DFT-PBEsol run on Ti(0001) (remark: the program warned about an electronic state) finished: d-band centre of top-layer Ti with respect to EF = 1.05 eV